Computed values

With SevenNet-0 (machine-learned potential), we obtain for Rh6SbTa [P4/mmm, #123] (1 + 1 superlattice) a formation energy of -0.5 eV per atom. Calculations on hafnium diantimonide [P4/nmm, #129] with r²SCAN yield an a-axis length of 4.118 Å, a lattice parameter c of 8.569 Å, a density of 9.645 g/cm3, a ⟨dNN⟩ of 2.974 Å and a Sb–neighbour distance averaged over the 5 closest atoms of 3.005 Å. With rVV10, we obtain for a sheet of nickel monotelluride (two layers, parallel, Te over Ni) a workfunction of 4.7 eV. Calculations on Al2CdY3 [P4/mmm, #123] with HISS yield a calculated band-gap energy of 0.0 eV. Calculations on K2AlInSb2 [Cm] (3 + 3 superlattice) with HSE06 yield an average electron effective mass of 0.24 m₀. Calculations on Cr3Ge2Mo3 [R32, #155] (1 + 1 superlattice) with r²SCAN+rVV10 yield a cell volume per atom of 13 Å³/atom. Calculations on Ti3Ge [Cmcm] with PBEsol yield a formation energy of -0.5 eV per atom. With r²SCAN, we obtain for AsIn2LiS2 [I-4m2, #119] a cell volume per atom of 25 Å³/atom. Calculations on CaPtSi [P4/nmm, #129] with r²SCAN yield a density of 7.119 g/cm3, a ⟨dNN⟩ of 2.689 Å, an a-axis length of 4.282 Å, a lattice parameter c of 6.697 Å and a Pt–neighbour distance averaged over the 4 closest atoms of 2.490 Å. Calculations on SrSiO3 [Pm-3m] with SevenNet-l3i5 (machine-learned potential) yield a formation energy of -2.7 eV per atom. In experiments on SrSiO3 (C2/c), the formation enthalpy is -1633.9 kJ/mol, or -3.3868 eV/atom (298 K). Calculations on ordered Pd3Se0.5S0.5 [Amm2, #38] (1 + 1 superlattice) with HISS yield a density of states within about 0.4 eV of the Fermi energy of 0.250 states/eV per atom. Calculations on SnTe2Zn [R-3m, #166] (2 + 2 superlattice) with PET-OMat-S (machine-learned potential) yield a formation energy of -0.2 eV per atom.